* (CH3)3CNH2* dissociation to CH3C(CH2)(CH3)NH2* and H* on the Ru(0001) surface with 1.9 preadsorbed EtCp ligands per nm², 1.59 nm² cell: harmonic transition-state theory on optB88-vdW//rev-vdW-DF2 (remark: the same calculation in rev-vdW-DF2 missed its lab check on clean surfaces' barriers; any barrier to entering the layer is left out; may be too fast, as any rise to the separated fragments isn't counted) log10 of the reaction probability per collision from the gas (300 °C, if the layer doesn't block it) -0.4
* MoCl4* → MoCl3* + Cl* on Mo(110) precovered with 7.1 NH/nm², 1.12 nm² cell: harmonic transition-state theory on optB88-vdW//rev-vdW-DF2 (remark: the same calculation in rev-vdW-DF2 missed its lab check on clean surfaces' barriers; the layer has a lower arrangement that the search missed; the barrier may be far too high, as the path may not begin at the reactant's lowest pose; the layer rearranges into a higher form than its reference, and a lower one may exist; the search may have missed a lower arrangement of the layer; may be too fast, as any rise to the separated fragments isn't counted) log10 of the reaction probability per collision from the gas (300 °C, if the layer doesn't block it) 0.0
* the reaction Rh(C2H4)2(Cp)* → Rh(cyclo[CCHCHCHCH])(C2H4)2* + H* on Rh(111) precovered with 12.7 H per nm², 1.57 nm² cell: harmonic transition-state theory on RPBE//rev-vdW-DF2 (remark: any barrier to entering the layer is left out; may be too fast, as any rise to the separated fragments isn't counted) log10 of the reaction probability per collision from the gas (300 °C, if the layer doesn't block it) -12.3
* the reaction AlH3(N(CH3)3)* → AlH2(N(CH3)3)* + H* on Al-terminated θ-CuAl2(001) precovered with 21.9 Cu per nm², 1.46 nm² cell: harmonic transition-state theory on RPBE//rev-vdW-DF2 (remark: the layer has a lower arrangement that the search missed; the barrier may be far too high, as the path may not begin at the reactant's lowest pose; the surface itself rearranges; counts from the reactant's rearranged layer; the top may be too high, as its layer is in a higher form than the reactant's; the layer is metastable; may be too fast, as any rise to the separated fragments isn't counted) log10 of the reaction probability per collision from the gas (300 °C) -0.8
* elementary step HCHO* → CH2* + O* on F-covered Ir(111) with 13.6 preadsorbed F atoms per nm², 1.03 nm² cell: harmonic transition-state theory on rev-vdW-DF2 (remark: this method missed its lab check on clean surfaces' barriers; the barrier may be too high, as the path starts above the reactants' lowest state; any barrier to entering the layer is left out) log10 of the reaction probability per collision from the gas (300 °C, if the layer doesn't block it) -3.0
* H2O(ads) → OH(ads) + H(ads) on MoSi2(112) (tetragonal, Si termination, O precoverage 12.1 nm⁻²), 1.24 nm² cell: harmonic transition-state theory on RPBE//rev-vdW-DF2 (remark: the layer has a lower arrangement that the search missed; the surface itself rearranges; may include a further rebuilding of the surface; any barrier to entering the layer is left out) log10 of the reaction probability per collision from the gas (300 °C, if the layer doesn't block it) -3.5
* fragmentation of adsorbed SiH3Cl into adsorbed SiH2Cl and one hydrogen adatom on the Si-terminated (111) face of C54 TiSi2 precovered with chlorine at an areal density of 10.3 atoms/nm², 1.36 nm² cell: harmonic transition-state theory on optB88-vdW//rev-vdW-DF2 (remark: the same calculation in rev-vdW-DF2 missed its lab check on clean surfaces' barriers; the layer has a lower arrangement that the search missed; the surface itself rearranges; counts from the reactant's rearranged layer; the top may be too high, as its layer is in a higher form than the reactant's; may include a further rebuilding of the surface) log10 of the reaction probability per collision from the gas (300 °C, if the layer doesn't block it) -12.2